Q: What does MS1 give for Hf₄IrAu(110) surface (space group P4/mmm) (slab thickness = 6.8 Å) (remark: doubtful: it includes the strain energy of another functional's geometry)?
A: The surface energy is 1.93 J/m2.

Q: What does MACE-MPA-0 (machine-learned potential) give for Ir₂ZnGa(110) surface (space group P4/mmm) (slab thickness = 8.5 Å)?
A: The surface energy is 1.75 J/m2.